{"compound": "Li3AgI4", "space_group": "Amm2", "method": "HSE06", "energy relative to the ordered I4̄2m structure [meV atom⁻¹]": 0.618}
{"compound": "ordered CuGa₀.₅Al₀.₅Se₂", "space_group": "No. 40", "method": "HSE06", "remark": "doubtful: it includes the strain energy of another functional's geometry", "energy relative to the ordered I4̄2m structure [meV atom⁻¹]": 38.34}